Calculated properties

bixbyite In2O3 (space group Ia-3), Cr on In's site, charge +2, spin 1/2, on the In site with 6 O at a mean 2.19 Å, about C2 symmetry, nucleus: In with 6 O at 2.10 to 2.47 Å, 3.46 Å from the atom with the most spin, mean of 2 alike; PBEsol on HSE06 geometries (remark: the isotropic part lacks core polarization); A_iso(¹¹⁵In) 26.6 MHz; b(¹¹⁵In) (A∥ = a + 2b) 0.74 MHz